Simulation summary

According to r2SCAN, RbCdSb (rubidium cadmium antimonide) (space group P6₃/mmc, #194) has a r2SCAN high-frequency relative permittivity of 10.71.